Calculated properties

1. Mg3RhBi in Pm: r2SCAN meta-GGA density of states at the Fermi level 0.32 per eV per atom
2. Hf2TiNi2Pd2As4 in Pm: r2SCAN meta-GGA density of states at the Fermi level 0.14 per eV per atom
3. Rh4IrPt5 in P-1: r2SCAN meta-GGA density of states at the Fermi level 1.49 per eV per atom
4. Ba2In6Sn in P-3m1: r2SCAN meta-GGA density of states at the Fermi level 0.41 per eV per atom
5. Hf6FeTe2 in P-62m: r2SCAN meta-GGA density of states at the Fermi level 0.50 per eV per atom
6. NiIr2Ge3 in R-3c: r2SCAN meta-GGA density of states at the Fermi level 0.39 per eV per atom
7. KCu4As2 in R-3m: r2SCAN meta-GGA density of states at the Fermi level 0.28 per eV per atom
8. Ta2WMo2Si3 in Ibam: r2SCAN meta-GGA density of states at the Fermi level 0.43 per eV per atom
9. Sr2CaPd4Zn3 in P-4m2: r2SCAN meta-GGA density of states at the Fermi level 0.41 per eV per atom
10. Ta6WAl in Pm-3: r2SCAN meta-GGA density of states at the Fermi level 0.83 per eV per atom
11. ZrIrAl5 in P4/mmm: r2SCAN meta-GGA density of states at the Fermi level 0.31 per eV per atom
12. FeSiB in C2/m: r2SCAN meta-GGA density of states at the Fermi level 0.092 per eV per atom
13. Cu5Ag2 in C2/m: r2SCAN meta-GGA density of states at the Fermi level 0.28 per eV per atom
14. NiPd3As2 in Ibam: r2SCAN meta-GGA density of states at the Fermi level 0.65 per eV per atom
15. YNb2N4 in Cmcm: r2SCAN meta-GGA density of states at the Fermi level 0.18 per eV per atom
16. CaMg2Pt2 in P4/mbm: r2SCAN meta-GGA density of states at the Fermi level 0.35 per eV per atom